- NbN (P-6m2), vacancy-assisted Sn migration, on the Nb sublattice, in a pair with one Nb vacancy: r²SCAN (remark: not checked against measurements; activation energies built on it missed their lab check) in-plane migration barrier, (001) plane 3.22 eV, upper bound on the 3D migration barrier 3.41 eV, energy of the highest solute–vacancy exchange transition state above the lowest-energy solute–vacancy pair 1.17 eV
- amorphous 1:3:2 indium-gallium-zinc oxide, O atom (bonded to 1 In, 1 Ga and 1 Zn; to 1 In, 2 Ga and 1 Zn without the defect; 2.73 Å from the defect) at an O vacancy with one H 2.6 Å away (charge -1; as H on metal; the missing O was bonded to 1 Ga and 3 Zn; the metals nearest to the vacant site are Ga at 1.5 Å, Zn at 1.7 Å, Zn at 1.8 Å, Zn at 3.0 Å and Ga at 3.3 Å): r²SCAN (remark: not checked against measurements; a learned potential made the glass; metals trap two of the electrons, and in HSE06 such forms are almost never as stable as charge +1; without the cell's charged background, about 0.2 eV higher per unit of positive charge; with the core hole its sign may differ) O 1s XPS binding energy shift (initial-state approximation) referenced to the mean of all O sites in the defect-free film -0.49 eV, O 1s BE shift (initial state only, same atom, defective minus pristine) -0.17 eV
- LaF3 (0001) surface, reaction La* + 3 F* + 2 H2O(g) → La vacancy + LaF(OH)2(g) + 2 HF(g) at a top La atom (originally bonded to 9 F), 1.33 nm² surface cell: rev-vdW-DF2//r2SCAN+rVV10 (remark: r2SCAN+rVV10 missed its lab check on which materials etch) net reaction energy per atom removed 6.71 eV
- amorphous 2:3:1 indium-gallium-zinc oxide, O atom (bonded to 2 In and 2 Ga; 2.81 Å from the defect) at an O vacancy with one H 2.1 Å away (charge -1; as H on metal; the missing O was bonded to 1 In and 2 Ga; the metals nearest to the vacant site are Ga at 1.6 Å, Ga at 1.6 Å, In at 2.3 Å, Ga at 3.5 Å and Ga at 3.8 Å): LAK on r2SCAN geometries (remark: such values missed their lab check; a learned potential made the glass; metals trap two of the electrons, and in HSE06 such forms are almost never as stable as charge +1) electric quadrupole coupling constant C_Q of the O-17 nucleus -3.58 MHz
- gas-phase ion-pair formation e⁻ + CoCp(CO)(CNMe) → CoCp(CO)⁺ + CNMe⁻ (as loosely held pieces) + e⁻, CNMe: methyl isocyanide: r2SCAN-D4//ωB97X-D3(BJ) (remark: not checked against measurements; the double hybrid and the other functionals disagree; a ground state's spin is unsure) 0 K thermochemical threshold energy 9.56 eV
- the gas-phase silylation Ti(CH3)Cl3 + SiH2Cl2 → Ti(SiHCl2)(CH3)Cl2 + HCl: transition-state theory with Eckart tunneling on PBE0-D3(BJ)//ωB97X-D3(BJ) (remark: not checked against measurements) common logarithm of the high-pressure limiting rate coefficient in cm³ molecule⁻¹ s⁻¹ at 100 °C -38.8, common logarithm of the high-pressure limiting rate coefficient in cm³ molecule⁻¹ s⁻¹ at 200 °C -33.8, common logarithm of the high-pressure limiting rate coefficient in cm³ molecule⁻¹ s⁻¹ at 300 °C -30.5, common logarithm of the high-pressure limiting rate coefficient in cm³ molecule⁻¹ s⁻¹ at 400 °C -28.2
- SiHCl3_ads on rhodium (100): optB88-vdW//rev-vdW-DF2 (remark: the same calculation in rev-vdW-DF2 missed its lab check; some starts fell apart, so it may be short-lived) E_ad (negative = bound) -0.70 eV, formation energy E_f with respect to gaseous HCl, SiH4 and H2 -3.20 eV
- cubic BAs (F-43m), Fe at the B position (FeB), lowest formation energy configuration for each q: DD-r2SCAN (remark: the spin is unsure; not checked against measurements) (0/-) charge transition level above the VBM 0.66 eV, pressure coefficient of ε(0/-1) − E_V -4 meV/GPa, pressure dependence of the (0/-1) level depth below E_C, d(E_C − E_T)/dP -2 meV/GPa